Simulation summary

Calculations on RbAgTe (P63/mmc) with GAM yield a volume per atom of 38.1 Å^3/atom.
Calculations on SnIn₇Au₄ (P4̄3m, No. 215) with AM05 (remark: doubtful) yield a N(E) within ~0.4 eV of EF of 0.328 states/eV per atom.
Calculations on LaMg₂Ca (Immm, No. 71) with DFT-r2SCAN yield a N(E) within ~0.4 eV of EF of 0.830 states/eV per atom.
Calculations on BaSrCl4 (R-3m) with DFT-PBEsol yield a C33 of 50.26 GPa, a C44 of 17.65 GPa, a Poisson's ratio from the Hill-averaged bulk and shear moduli of 0.331, a speed of sound (longitudinal, polycrystalline) of 3.947 km s⁻¹, an aggregate shear-wave velocity VS of 1.982 km s⁻¹ and a Debye temperature from elastic constants of 214.3 K.